Computed values

Calculations on rhombohedral Bi10Te3 (space group R-3m) with r²SCAN+rVV10 yield an E_form of -0.10 eV/atom. With r²SCAN, we obtain for tetragonal BaLaSn (space group I4/mmm) an E_form of -0.72 eV/atom. Calculations on cubic Sr6SnO8 (space group Fm-3m) with r²SCAN yield an E_form of -2.79 eV/atom. Calculations on MgZrO3 (space group R3c) with PBE0 yield an E_form of -3.25 eV/atom. Calculations on monoclinic Al5As3S3 (space group Cm) with r²SCAN yield an E_form of -0.87 eV/atom. Calculations on rhombohedral Y3GaS6 (space group R3) with r²SCAN yield an E_form of -1.89 eV/atom. With r²SCAN+rVV10, we obtain for CdPb2As2 (space group R-3m) an E_form of -0.08 eV/atom. With r²SCAN+rVV10, we obtain for BaLa3Se4 (space group R-3m) an E_form of -2.29 eV/atom. With r²SCAN, we obtain for orthorhombic ScCrOS2 (space group Pnma) an E_form of -2.07 eV/atom. Calculations on tetragonal K4ReO5 (space group I4) with r²SCAN yield an E_form of -1.79 eV/atom. With r²SCAN, we obtain for monoclinic La2SnO5 (space group P21/c) an E_form of -2.98 eV/atom. Calculations on Zr3GeSi (space group Cmmm) with r²SCAN yield an E_form of -0.91 eV/atom. Calculations on tetragonal Ta5Ge3 (space group I4/mcm) with r²SCAN yield an E_form of -0.40 eV/atom. With GGA-PBEsol, we obtain for RuSn2 (space group I4/mcm) an E_form of -0.17 eV/atom. With r²SCAN, we obtain for orthorhombic V5Cr (space group Cmmm) an E_form of 0.01 eV/atom. Calculations on Li5MoBr8 (space group Cmmm) with r²SCAN+U yield an E_form of -1.50 eV/atom. With r²SCAN, we obtain for monoclinic Gd2Ni2O5 (space group C2/c) an E_form of -2.50 eV/atom. With r²SCAN, we obtain for ZnZrNb2O8 (space group C2/c) an E_form of -2.92 eV/atom. With r²SCAN, we obtain for trigonal TbFe2Al (space group P-3m1) an E_form of -0.18 eV/atom. Calculations on orthorhombic Zr3ZnO (space group Imma) with r²SCAN yield an E_form of -1.23 eV/atom. Calculations on Cu (space group Fm-3m) with GGA-PBEsol yield an E_form of 0.00 eV/atom. Calculations on CaPdIn4 (space group Cmcm) with r²SCAN+rVV10 yield an E_form of -0.53 eV/atom. With r²SCAN, we obtain for orthorhombic SrPdAu (space group Imma) an E_form of -0.71 eV/atom. Calculations on tetragonal SrSbSe2F (space group P4/nmm) with rev-vdW-DF2 yield an E_form of -1.78 eV/atom.